DFT results

compound & symmetry & system & method & result \\
\hline
L21 SnPt2Sc(211) surface & - & - & r²SCAN & specific surface energy 1.13 J/m2 \\
Hf7SiO16 & #1 & H_i & r²SCAN & binding energy E_b of one inserted H atom -2.13 eV; change in cell volume induced by one extra hydrogen atom 13.9 Å3; change in total magnetization of the cell upon insertion of one H atom 1 μB \\